Relaxed structures from a DFT study of these cases:
- an O vacancy with added H near the interface of amorphous HfO2 on monolayer MoS2
- an O vacancy near the interface of amorphous HfO2 on monolayer MoS2

They can include metastable forms and reference structures, such as a clean host or a free molecule. Learned potentials proposed many of the starting structures, and made any amorphous part.

A periodic cell (H9Hf46Mo16O95S32, charge -1, net moment 2 μB), relaxed in r2SCAN+rVV10:
198
Lattice="12.6898 0 0 0 10.9897 0 0 0 19.6023" pbc="T T T"
S 1.833 1.635 1.409
S 11.312 1.645 1.423
S 0.225 4.365 1.414
S 11.321 7.096 1.423
S 0.256 9.867 1.378
S 9.734 9.896 1.434
S 4.996 1.666 1.493
S 8.116 1.651 1.487
S 3.432 4.407 1.499
S 6.557 4.401 1.537
S 9.728 4.365 1.482
S 1.832 7.109 1.466
S 8.113 7.13 1.508
S 3.426 9.879 1.452
S 6.552 9.911 1.531
S 4.975 7.168 1.575
Mo 0.236 0.721 2.915
Mo 11.353 8.961 2.942
Mo 3.381 0.732 2.968
Mo 9.742 0.732 2.994
Mo 1.813 3.45 2.95
Mo 11.336 3.455 3.008
Mo 0.229 6.189 2.988
Mo 9.731 6.212 3.013
Mo 1.819 8.963 2.987
Mo 8.158 8.974 3.036
Mo 6.561 0.744 3.076
Mo 4.976 3.474 3.082
Mo 8.153 3.477 3.056
Mo 3.386 6.215 3.076
Mo 6.561 6.228 3.101
Mo 4.971 8.993 3.086
S 0.254 4.322 4.547
S 11.333 7.137 4.503
S 0.263 9.919 4.499
S 9.801 9.869 4.511
S 4.907 1.632 4.607
S 8.185 1.644 4.611
S 11.38 1.613 4.556
S 3.338 4.336 4.615
S 6.573 4.381 4.639
S 9.768 4.387 4.584
S 1.773 7.14 4.574
S 8.181 7.149 4.611
S 3.322 9.948 4.582
S 6.58 9.896 4.632
S 4.957 7.151 4.651
H 1.081 0.981 6.232
S 2.102 1.827 6.497
H 11.473 7.414 6.633
H 8.696 10.012 6.668
H 8.788 3.35 7.126
H 6.173 5.39 7.306
O 8.976 10.638 7.342
O 11.784 10.633 7.274
Hf 10.512 1.106 7.431
O 12.106 7.474 7.371
O 11.802 2.53 7.546
O 6.548 6.251 7.544
O 3.46 6.583 7.557
O 1.383 4.668 7.68
O 5.146 3.792 7.753
O 8.739 2.777 7.911
O 4.143 9.707 7.926
O 1.773 9.686 8.045
Hf 3.427 4.706 8.169
O 4.967 1.02 8.281
Hf 2.965 0.379 8.411
O 10.93 4.91 8.437
Hf 12.509 9.251 8.421
Hf 0.746 2.843 8.544
O 7.391 8.895 8.506
Hf 6.42 2.543 8.637
Hf 12.643 5.829 8.572
Hf 3.122 8.098 8.703
Hf 5.838 10.147 8.876
O 1.166 7.436 9.142
O 7.321 0.617 9.23
O 0.951 1.02 9.296
Hf 7.031 6.954 9.262
O 10.265 0.677 9.363
O 2.813 3.049 9.411
O 8.956 6.34 9.427
O 10.563 8.781 9.413
Hf 8.952 9.979 9.39
O 7.289 4.347 9.555
Hf 9.44 4.316 9.628
O 5.119 7.936 9.609
O 0.571 4.195 10.078
O 3.465 5.492 10.057
O 3.026 0.062 10.377
O 0.285 9.624 10.383
O 5.784 2.474 10.511
O 12.017 6.475 10.456
O 11.018 3.131 10.587
O 5.644 10.493 10.806
Hf 10.043 7.281 10.949
O 2.916 8.164 10.856
O 8.295 8.472 10.851
O 8.425 2.598 10.972
O 6.375 6.162 11.112
Hf 1.015 0.404 11.225
Hf 0.718 7.845 11.225
Hf 10.169 1.493 11.281
Hf 2.623 3.943 11.326
O 8.724 10.871 11.29
Hf 6.958 1.012 11.418
O 10.075 5.262 11.404
Hf 4.453 6.764 11.369
Hf 6.652 4.108 11.545
Hf 12.01 4.648 11.713
Hf 3.896 10.029 11.891
O 1.345 5.472 11.983
O 1.621 2.224 12.053
O 4.647 4.368 12.146
O 11.47 8.191 12.137
O 11.886 0.677 12.178
O 5.14 8.469 12.464
O 1.92 10.153 12.515
Hf 8.09 9.232 12.764
O 6.662 2.397 13.007
O 8.022 4.617 13.017
O 9.119 7.328 12.99
O 4.372 0.469 13.092
O 1.312 7.831 13.093
O 3.586 6.529 13.239
O 6.998 10.845 13.182
O 9.65 1.639 13.261
O 12.16 3.503 13.372
O 9.787 9.769 13.516
O 2.608 3.967 13.6
O 12.008 6.068 13.642
Hf 1.627 6.018 14.03
Hf 11.011 0.306 14.143
Hf 1.177 2.531 14.144
Hf 10.888 7.891 14.076
O 5.86 5.902 14.177
Hf 8.377 2.961 14.266
Hf 4.453 4.437 14.423
Hf 7.902 6.22 14.393
Hf 4.916 7.732 14.359
O 7.058 8.258 14.408
Hf 1.443 9.389 14.426
Hf 5.737 0.807 14.467
O 12.09 9.539 14.548
O 1.554 0.48 14.662
O 3.407 9.035 14.847
O 4.618 2.452 15.073
O 9.842 6.113 15.139
Hf 11.402 4.717 15.2
O 12.288 1.7 15.335
O 0.774 4.493 15.324
O 10.028 3.206 15.443
O 1.2 7.47 15.42
O 7.38 1.72 15.506
O 7.657 4.465 15.494
O 3.226 5.683 15.512
O 5.564 10.198 15.661
O 10.025 0.474 15.81
O 9.773 8.649 15.876
O 2.106 2.542 16.088
O 11.829 6.484 16.432
O 5.095 7.715 16.378
O 7.699 6.854 16.472
O 5.133 4.434 16.554
Hf 6.945 8.812 16.645
Hf 1.135 0.661 16.718
O 1.491 9.616 16.66
Hf 3.756 9.447 16.873
Hf 11.077 2.018 17.046
Hf 4.083 2.417 17.058
Hf 10.011 7.06 17.119
O 7.934 10.466 17.129
O 11.672 4.019 17.163
O 3.203 0.472 17.257
Hf 1.069 3.925 17.31
Hf 7.052 4.994 17.331
Hf 0.667 7.67 17.291
O 11.927 0.056 17.384
Hf 10.109 10.128 17.387
Hf 7.608 1.483 17.484
Hf 3.644 5.912 17.468
O 5.659 1.522 17.826
O 2.909 7.844 17.792
O 1.46 5.862 17.864
O 11.438 8.42 17.927
O 0.391 2.144 17.992
O 3.087 3.926 18.034
O 7.723 3.361 18.094
O 9.609 1.184 18.184
O 9 5.612 18.222
O 8.768 8.463 18.248
O 5.507 9.334 18.163
O 5.504 5.948 18.503
H 5.709 10.109 18.706
H 9.376 4.896 18.753
H 8.622 8.23 19.177
H 5.601 6.554 19.258

A periodic cell (H9Hf46Mo16O95S32, charge -2, net moment 1 μB), relaxed in r2SCAN+rVV10:
198
Lattice="12.6898 0 0 0 10.9897 0 0 0 19.6023" pbc="T T T"
S 1.919 1.698 1.422
S 11.368 1.722 1.408
S 0.321 4.415 1.435
S 11.422 7.164 1.427
S 0.353 9.959 1.386
S 9.824 9.971 1.427
S 5.112 1.75 1.49
S 8.205 1.733 1.495
S 9.819 4.442 1.484
S 3.512 4.47 1.516
S 6.656 4.486 1.536
S 1.921 7.179 1.473
S 8.208 7.213 1.515
S 3.515 9.961 1.46
S 6.643 9.993 1.532
S 5.063 7.237 1.581
Mo 0.267 0.845 2.912
Mo 11.445 9.042 2.935
Mo 3.513 0.844 2.954
Mo 9.826 0.815 2.999
Mo 1.911 3.483 2.988
Mo 11.404 3.506 3.017
Mo 0.324 6.253 2.996
Mo 9.82 6.289 3.016
Mo 1.913 9.039 2.991
Mo 8.251 9.058 3.037
Mo 6.658 0.829 3.084
Mo 5.09 3.548 3.083
Mo 8.244 3.563 3.063
Mo 3.47 6.285 3.085
Mo 6.659 6.306 3.104
Mo 5.062 9.073 3.086
S 11.429 7.216 4.496
S 9.898 9.949 4.51
S 0.349 10.024 4.48
S 5.002 1.72 4.623
S 8.282 1.731 4.627
S 11.449 1.687 4.6
S 0.337 4.381 4.561
S 3.439 4.41 4.629
S 6.67 4.465 4.646
S 9.858 4.464 4.593
S 1.858 7.216 4.579
S 8.275 7.233 4.617
S 6.67 9.974 4.632
S 3.415 10.056 4.566
S 5.046 7.228 4.652
H 11.523 7.379 6.575
H 8.614 10.044 6.649
S 2.368 2.053 6.664
H 4.706 2.84 6.969
H 5.789 6.522 6.953
H 8.717 3.275 7.137
O 8.96 10.614 7.343
O 11.778 10.576 7.282
Hf 10.54 1.06 7.365
O 12.073 7.423 7.383
O 3.472 6.534 7.54
O 11.779 2.507 7.632
O 5.112 3.506 7.567
O 1.375 4.717 7.714
O 6.317 6.153 7.671
O 8.711 2.728 7.942
O 4.134 9.614 7.883
O 1.754 9.6 8.019
Hf 3.368 4.643 8.108
Hf 2.942 0.308 8.31
O 5.005 0.928 8.285
O 10.847 4.884 8.433
Hf 12.496 9.191 8.422
Hf 0.817 2.777 8.457
O 7.362 8.857 8.48
Hf 12.578 5.775 8.59
Hf 6.518 2.396 8.707
Hf 3.089 8.034 8.707
Hf 5.792 10.071 8.894
O 7.323 0.556 9.245
O 1.133 7.377 9.155
O 10.24 0.63 9.336
O 0.991 0.984 9.271
Hf 6.99 6.947 9.297
O 8.886 6.286 9.435
O 10.531 8.727 9.421
Hf 8.936 9.942 9.367
O 2.844 3.12 9.506
O 7.209 4.272 9.542
Hf 9.394 4.268 9.623
O 5.1 7.96 9.641
O 3.451 5.526 10.009
O 0.523 4.143 10.056
O 3.041 0.006 10.317
O 0.276 9.591 10.382
O 5.763 2.397 10.529
O 11.965 6.438 10.459
O 10.955 3.105 10.6
O 8.236 8.422 10.837
O 5.666 10.449 10.834
O 8.38 2.533 10.934
Hf 10.002 7.242 10.949
O 2.881 8.14 10.864
O 6.333 6.123 11.119
Hf 1.024 0.386 11.2
Hf 10.154 1.435 11.245
Hf 0.686 7.797 11.227
Hf 2.584 3.958 11.323
O 8.702 10.813 11.29
O 10.034 5.229 11.405
Hf 4.41 6.736 11.373
Hf 6.946 0.962 11.469
Hf 6.598 4.066 11.546
Hf 11.973 4.606 11.687
Hf 3.881 10.006 11.861
O 1.294 5.493 11.965
O 1.607 2.208 12.056
O 4.604 4.345 12.138
O 11.432 8.157 12.13
O 11.875 0.653 12.151
O 5.104 8.442 12.473
O 1.923 10.165 12.516
Hf 8.059 9.195 12.761
O 6.635 2.371 13.018
O 7.978 4.586 13.009
O 9.085 7.302 12.988
O 4.387 0.438 13.073
O 1.288 7.834 13.093
O 9.617 1.616 13.232
O 3.546 6.502 13.238
O 7.005 10.82 13.233
O 12.143 3.496 13.369
O 9.76 9.742 13.507
O 2.56 3.973 13.616
O 11.989 6.064 13.661
Hf 1.579 6.011 14.033
Hf 10.978 0.292 14.126
Hf 1.15 2.517 14.143
Hf 10.86 7.878 14.077
O 5.823 5.877 14.176
Hf 8.351 2.938 14.268
Hf 4.407 4.428 14.437
Hf 7.867 6.194 14.392
Hf 4.877 7.707 14.365
O 7.022 8.229 14.406
Hf 1.423 9.387 14.425
Hf 5.704 0.787 14.488
O 12.065 9.531 14.53
O 1.541 0.471 14.667
O 3.376 9.013 14.865
O 4.575 2.433 15.07
O 9.81 6.095 15.137
Hf 11.375 4.705 15.205
O 12.258 1.68 15.322
O 0.742 4.486 15.339
O 10.006 3.186 15.426
O 1.153 7.464 15.421
O 7.353 1.706 15.513
O 7.628 4.445 15.494
O 3.195 5.692 15.519
O 5.526 10.18 15.679
O 10.002 0.452 15.793
O 9.748 8.628 15.867
O 2.069 2.533 16.094
O 11.795 6.461 16.449
O 5.069 7.698 16.381
O 5.095 4.418 16.55
O 7.671 6.831 16.469
Hf 1.105 0.648 16.721
Hf 6.916 8.787 16.656
O 1.46 9.604 16.661
Hf 3.732 9.435 16.888
Hf 11.046 1.997 17.04
Hf 4.042 2.407 17.061
Hf 9.976 7.044 17.12
O 7.907 10.449 17.104
O 11.634 3.997 17.162
O 3.17 0.46 17.258
Hf 1.031 3.913 17.325
Hf 7.021 4.976 17.338
Hf 0.633 7.661 17.298
O 11.895 0.04 17.373
Hf 10.078 10.112 17.384
Hf 7.569 1.458 17.493
Hf 3.609 5.901 17.483
O 5.619 1.51 17.809
O 2.876 7.832 17.789
O 1.427 5.854 17.864
O 11.4 8.412 17.916
O 0.354 2.125 17.987
O 3.05 3.916 18.036
O 7.694 3.339 18.079
O 9.577 1.161 18.167
O 8.959 5.602 18.227
O 8.73 8.454 18.24
O 5.49 9.288 18.176
O 5.472 5.93 18.505
H 9.335 4.925 18.809
H 5.697 9.983 18.817
H 8.592 8.215 19.172
H 5.562 6.501 19.292

A periodic cell (H9Hf46Mo16O95S32, charge -2, net moment 1 μB), relaxed in r2SCAN+rVV10:
198
Lattice="12.6898 0 0 0 10.9897 0 0 0 19.6023" pbc="T T T"
S 0.061 9.805 1.397
S 7.855 1.51 1.518
S 11.074 1.513 1.537
S 9.499 4.17 1.456
S 12.658 4.252 1.538
S 1.55 7.022 1.523
S 7.902 7.021 1.538
S 11.022 7.006 1.519
S 9.479 9.749 1.502
S 3.149 9.81 1.529
S 6.247 9.829 1.495
S 1.547 1.548 1.557
S 4.696 1.565 1.565
S 3.141 4.296 1.587
S 6.297 4.269 1.553
S 4.7 7.059 1.578
Mo 11.225 8.938 3.003
Mo 12.652 0.542 3.074
Mo 3.125 0.631 3.11
Mo 6.268 0.597 3.106
Mo 9.46 0.59 3.053
Mo 11.04 3.338 3.104
Mo 1.554 3.38 3.129
Mo 4.718 3.377 3.133
Mo 7.928 3.356 3.08
Mo 9.454 5.922 3.057
Mo 3.124 6.127 3.12
Mo 6.305 6.115 3.092
Mo 12.642 6.104 3.062
Mo 1.55 8.881 3.056
Mo 4.73 8.904 3.108
Mo 7.769 8.913 3.052
S 11.001 7.056 4.527
S 9.495 9.686 4.52
S 1.508 1.514 4.646
S 7.893 1.515 4.636
S 12.627 4.3 4.649
S 1.52 7.044 4.633
S 7.928 7.039 4.586
S 4.707 1.543 4.678
S 11.012 1.482 4.654
S 9.477 4.207 4.716
S 3.146 4.307 4.702
S 6.336 4.289 4.656
S 4.734 7.047 4.657
S 0.025 9.744 4.664
S 3.117 9.78 4.65
S 6.287 9.793 4.712
H 11.537 7.403 6.578
H 8.986 10.119 6.59
H 8.922 3.381 7.106
H 2.327 2.006 7.33
H 6.253 5.454 7.263
O 12.159 7.487 7.332
O 9.08 10.73 7.34
O 11.831 10.683 7.318
Hf 10.619 1.204 7.437
O 11.999 2.564 7.476
O 1.519 4.675 7.633
O 6.589 6.304 7.576
O 3.549 6.621 7.611
O 5.231 3.836 7.773
O 8.867 2.836 7.916
O 4.207 9.787 7.879
O 1.833 9.764 8.017
Hf 3.532 4.743 8.218
O 5.032 1.089 8.272
Hf 3.02 0.473 8.394
O 10.982 4.96 8.388
Hf 12.57 9.265 8.376
Hf 0.913 2.881 8.511
Hf 0.032 5.833 8.533
O 7.471 8.958 8.494
Hf 6.515 2.588 8.638
Hf 3.179 8.191 8.663
Hf 5.907 10.205 8.836
O 1.239 7.471 9.098
O 7.398 0.667 9.214
O 1.047 1.064 9.284
Hf 7.119 7.029 9.258
O 10.339 0.742 9.383
O 9.029 6.386 9.414
O 10.637 8.824 9.398
Hf 9.038 10.044 9.358
O 2.92 3.127 9.515
O 7.383 4.369 9.557
Hf 9.525 4.363 9.6
O 5.203 8.038 9.588
O 0.564 4.243 9.979
O 3.589 5.522 10.122
O 3.114 0.118 10.336
O 0.361 9.669 10.349
O 12.104 6.518 10.42
O 5.873 2.509 10.512
O 11.067 3.174 10.587
O 2.984 8.246 10.8
O 8.37 8.505 10.838
O 5.719 10.542 10.777
Hf 10.128 7.326 10.926
O 8.488 2.628 10.992
O 6.431 6.194 11.094
Hf 1.084 0.453 11.206
Hf 0.79 7.898 11.183
Hf 10.234 1.534 11.284
Hf 4.538 6.894 11.314
O 8.792 10.903 11.283
Hf 7.032 1.042 11.418
Hf 2.816 3.968 11.404
O 10.166 5.315 11.384
Hf 6.758 4.134 11.551
Hf 12.099 4.674 11.677
Hf 3.984 10.114 11.877
O 1.428 5.436 11.971
O 1.711 2.259 12.06
O 11.557 8.224 12.12
O 11.968 0.719 12.169
O 4.773 4.27 12.221
O 5.198 8.547 12.471
O 2.003 10.203 12.489
Hf 8.173 9.258 12.753
O 6.769 2.409 13.028
O 8.123 4.639 13.023
O 9.201 7.359 12.982
O 1.414 7.859 13.048
O 4.468 0.547 13.074
O 3.671 6.543 13.154
O 7.07 10.858 13.178
O 9.728 1.661 13.273
O 12.236 3.54 13.359
O 9.871 9.798 13.503
O 2.704 3.991 13.643
O 12.103 6.109 13.632
Hf 1.716 6.05 14.002
Hf 11.094 0.332 14.135
Hf 1.251 2.562 14.137
Hf 10.97 7.915 14.066
O 5.948 5.918 14.155
Hf 8.457 2.979 14.29
Hf 4.974 7.725 14.341
Hf 4.561 4.442 14.437
Hf 7.986 6.249 14.39
O 7.122 8.278 14.39
Hf 1.528 9.418 14.4
Hf 5.837 0.839 14.475
O 12.177 9.564 14.524
O 1.633 0.509 14.65
O 3.49 9.066 14.829
O 4.708 2.464 15.098
O 9.929 6.137 15.128
Hf 11.491 4.748 15.184
O 12.367 1.731 15.328
O 0.865 4.533 15.312
O 10.117 3.236 15.443
O 1.276 7.503 15.389
O 7.457 1.745 15.545
O 7.73 4.494 15.494
O 3.351 5.778 15.468
O 5.637 10.244 15.677
O 10.114 0.495 15.799
O 9.867 8.668 15.863
O 2.181 2.568 16.085
O 5.171 7.739 16.349
O 11.917 6.512 16.42
O 5.216 4.473 16.546
O 7.786 6.88 16.46
Hf 7.021 8.831 16.642
O 1.571 9.645 16.633
Hf 1.208 0.69 16.709
Hf 3.84 9.485 16.858
Hf 11.151 2.048 17.042
Hf 4.158 2.441 17.074
O 11.762 4.048 17.146
Hf 10.101 7.083 17.122
O 8.017 10.485 17.106
O 3.274 0.5 17.258
Hf 1.151 3.955 17.297
Hf 7.145 5.023 17.339
Hf 0.752 7.703 17.271
O 12.006 0.085 17.373
Hf 3.738 5.96 17.449
Hf 10.186 10.153 17.378
Hf 7.664 1.49 17.54
O 1.555 5.895 17.829
O 2.986 7.882 17.771
O 5.716 1.57 17.875
O 11.524 8.447 17.912
O 0.47 2.174 17.987
O 3.173 3.971 18.019
O 7.804 3.38 18.08
O 5.583 9.311 18.143
O 9.685 1.202 18.173
O 9.092 5.624 18.203
O 8.848 8.48 18.234
O 5.597 5.989 18.489
H 9.447 4.945 18.797
H 5.781 9.928 18.866
H 8.718 8.31 19.18
H 5.693 6.512 19.302

A periodic cell (H9Hf46Mo16O95S32, charge -2, net moment 1 μB), relaxed in r2SCAN+rVV10:
198
Lattice="12.6898 0 0 0 10.9897 0 0 0 19.6023" pbc="T T T"
S 1.887 1.707 1.442
S 11.348 1.729 1.419
S 0.289 4.422 1.437
S 11.389 7.17 1.429
S 0.323 9.964 1.395
S 9.794 9.974 1.425
S 8.176 1.738 1.491
S 5.08 1.755 1.486
S 9.789 4.447 1.486
S 3.487 4.478 1.51
S 6.628 4.49 1.536
S 1.887 7.188 1.473
S 8.176 7.214 1.512
S 3.479 9.968 1.464
S 6.611 9.996 1.527
S 5.032 7.243 1.572
Mo 0.239 0.84 2.933
Mo 11.414 9.047 2.939
Mo 9.793 0.817 2.994
Mo 3.49 0.852 2.962
Mo 1.887 3.503 2.991
Mo 11.374 3.517 3.021
Mo 0.293 6.26 2.997
Mo 9.787 6.294 3.016
Mo 1.88 9.045 2.997
Mo 8.22 9.06 3.032
Mo 6.627 0.833 3.077
Mo 5.061 3.551 3.081
Mo 8.214 3.566 3.062
Mo 3.443 6.293 3.08
Mo 6.624 6.314 3.103
Mo 5.03 9.075 3.081
S 11.395 7.221 4.497
S 0.316 10.017 4.494
S 9.862 9.954 4.507
S 4.982 1.728 4.627
S 8.248 1.731 4.621
S 11.409 1.69 4.593
S 0.306 4.391 4.562
S 3.42 4.421 4.628
S 6.638 4.471 4.643
S 9.823 4.471 4.595
S 1.832 7.219 4.58
S 5.013 7.235 4.65
S 8.239 7.239 4.614
S 6.639 9.977 4.626
S 3.392 10.056 4.571
H 1.594 1.683 5.579
H 11.537 7.412 6.546
S 2.361 2.068 6.648
H 8.625 10 6.66
H 8.731 3.312 7.127
H 6.162 5.366 7.293
O 8.942 10.602 7.341
O 11.747 10.584 7.277
Hf 10.495 1.066 7.371
O 12.072 7.454 7.367
O 6.541 6.22 7.545
O 3.444 6.521 7.543
O 11.791 2.477 7.559
O 1.309 4.672 7.718
O 5.149 3.763 7.77
O 8.692 2.755 7.925
O 4.124 9.637 7.927
O 1.751 9.621 8.02
Hf 3.389 4.63 8.11
O 4.949 0.96 8.292
Hf 2.93 0.297 8.379
O 10.899 4.851 8.447
Hf 12.484 9.219 8.424
O 7.368 8.855 8.513
Hf 6.397 2.498 8.637
Hf 0.717 2.819 8.558
Hf 12.583 5.821 8.559
Hf 3.103 8.023 8.701
Hf 5.813 10.102 8.883
O 7.3 0.571 9.239
O 1.141 7.395 9.152
O 10.231 0.655 9.335
O 0.952 0.975 9.272
Hf 7.009 6.912 9.266
O 2.79 3.035 9.428
O 8.939 6.305 9.432
O 10.544 8.75 9.423
Hf 8.932 9.952 9.379
O 7.26 4.324 9.57
Hf 9.405 4.274 9.636
O 5.095 7.885 9.613
O 3.437 5.467 10.024
O 0.561 4.135 10.127
O 3.016 0.005 10.348
O 0.276 9.588 10.384
O 5.764 2.436 10.516
O 11.982 6.44 10.456
O 10.992 3.103 10.594
O 5.634 10.45 10.816
O 2.893 8.122 10.863
O 8.273 8.441 10.855
O 8.405 2.562 10.964
Hf 10.016 7.251 10.953
O 6.358 6.135 11.126
Hf 1.007 0.373 11.214
Hf 0.701 7.798 11.228
Hf 10.153 1.452 11.258
Hf 2.569 3.933 11.299
O 8.708 10.837 11.289
Hf 6.941 0.979 11.417
O 10.044 5.23 11.417
Hf 4.426 6.705 11.367
Hf 6.621 4.078 11.547
Hf 11.978 4.624 11.72
Hf 3.879 9.985 11.878
O 1.313 5.487 11.979
O 1.614 2.185 12.056
O 4.618 4.364 12.136
O 11.452 8.157 12.138
O 11.871 0.647 12.16
O 5.115 8.429 12.46
O 1.91 10.139 12.515
Hf 8.071 9.205 12.764
O 6.642 2.369 13.007
O 7.995 4.589 13.02
O 9.1 7.303 12.996
O 4.361 0.423 13.087
O 1.294 7.819 13.1
O 9.634 1.618 13.248
O 6.986 10.821 13.189
O 3.563 6.499 13.25
O 12.149 3.481 13.374
O 9.771 9.746 13.512
O 2.572 3.958 13.593
O 11.989 6.048 13.654
Hf 1.599 6.001 14.036
Hf 10.991 0.29 14.136
Hf 1.162 2.508 14.143
Hf 10.869 7.873 14.079
O 5.838 5.877 14.182
Hf 8.358 2.935 14.266
Hf 4.419 4.425 14.421
Hf 7.881 6.194 14.396
Hf 4.896 7.708 14.358
O 7.037 8.232 14.406
Hf 1.427 9.373 14.43
Hf 5.713 0.784 14.466
O 12.073 9.524 14.54
O 1.544 0.46 14.665
O 3.387 9.009 14.855
O 4.59 2.434 15.06
O 9.824 6.091 15.144
Hf 11.383 4.696 15.212
O 12.271 1.675 15.329
O 0.752 4.475 15.334
O 10.012 3.182 15.436
O 1.165 7.452 15.426
O 7.36 1.697 15.505
O 7.642 4.442 15.498
O 3.198 5.663 15.521
O 5.543 10.179 15.667
O 10.011 0.449 15.803
O 9.759 8.625 15.872
O 2.085 2.525 16.088
O 5.079 7.696 16.375
O 11.808 6.452 16.455
O 7.681 6.831 16.471
O 5.11 4.412 16.551
Hf 1.118 0.641 16.72
Hf 6.927 8.787 16.651
O 1.473 9.596 16.663
Hf 3.743 9.427 16.88
Hf 11.059 1.991 17.046
Hf 4.061 2.402 17.052
Hf 9.989 7.04 17.124
O 7.919 10.444 17.112
O 11.651 3.989 17.167
O 3.185 0.453 17.251
Hf 1.048 3.904 17.32
Hf 7.032 4.972 17.338
Hf 0.647 7.651 17.302
O 11.908 0.035 17.38
Hf 10.09 10.107 17.391
Hf 7.582 1.456 17.485
Hf 3.622 5.888 17.48
O 5.634 1.504 17.809
O 2.889 7.822 17.785
O 1.442 5.842 17.869
O 11.417 8.406 17.919
O 0.373 2.118 17.989
O 3.065 3.903 18.035
O 7.704 3.336 18.082
O 9.587 1.159 18.174
O 8.972 5.598 18.227
O 8.747 8.45 18.245
O 5.497 9.29 18.169
O 5.482 5.931 18.503
H 9.346 4.916 18.805
H 5.703 9.997 18.797
H 8.603 8.21 19.176
H 5.57 6.509 19.284
